Calculated properties

Crystal & Method & Remark & Scatter (standard deviation) over sites of the occupied Kohn-Sham level of H, q = -1 [eV] \\
\hline
interstitial H in amorphous Ga-Sn oxide (Ga:Sn = 1:1) & HSE06 (relaxed in HSE06) & a learned potential made the glass; probably too shallow; leaves out levels buried in the valence band & 0.25 \\